Computed values

* tetragonal Al$_2$Th$_3$ (space group P4/mbm, No. 127): r2SCAN+SOC E$_{form}$ -0.3 eV atom⁻¹